formula & symmetry & case & lab value & functional & result \\
\hline
chalcopyrite cadmium germanium phosphide & No. 122 & -1% uniaxial strain along [001] & CdGeP2 (chalcopyrite, I-42d): band gap 1.72 eV (300 K, direct, undoped) & HSE06 & calculated smallest direct gap 1.672 eV; strain energy 0.433 meV/atom; uniaxial stress σ (positive in tension) -0.609 GPa \\
Na4Fr4Te3Se & No. 107 & +3% uniaxial strain along [110], other dimensions held & - & HISS & calculated smallest direct gap 2.706 eV; strain energy 3.218 meV/atom; uniaxial stress σ (positive in tension) 0.841 GPa \\
Zn5MgSe4Te2 & No. 157 & - & - & B3PW91 & calculated smallest direct gap 2.623 eV \\
4H-silicon carbide & - & - & SiC (3C, F-43m): smallest direct gap 6.0 eV (298 K) & HSE06 & calculated smallest direct gap 4.381 eV \\
Al3NPAs & Imm2 & -3% biaxial strain in the (001) plane, other dimensions held & - & PBEsol0 & calculated smallest direct gap 1.629 eV \\
ordered GaP0.5As0.5 & No. 156 & +1% biaxial strain in the (0001) plane, other dimensions held & GaP0.5As0.5 (alloy, F-43m): smallest direct gap 2.04 eV (polycrystal, 1e+17 carriers per cm³, 300 K, electroreflectance) & EV93 & calculated smallest direct gap 1.187 eV \\
ZnCd4SeTe4 & Imm2 & - & - & HSE06 & calculated smallest direct gap 1.454 eV \\
Mg3Ta2O8 & R-3m & - & - & r2SCAN & calculated smallest direct gap 5.194 eV \\
Zn7Se4S2Te & No. 8 & +5.4% shear strain between [001] and [010] & - & HSE06 & calculated smallest direct gap 1.833 eV; strain energy 8.407 meV/atom; stress in shear 2.172 GPa \\
Sn4S3Te & C2/m & on the lattice of Pb4S3Te & - & TASK & calculated smallest direct gap 0.610 eV \\
ordered Cs0.5Na0.5I & No. 129 & - & - & HSE06 & calculated smallest direct gap 4.517 eV \\
Al3GaBP5 & No. 160 & - & - & HSE06 & calculated smallest direct gap 1.702 eV \\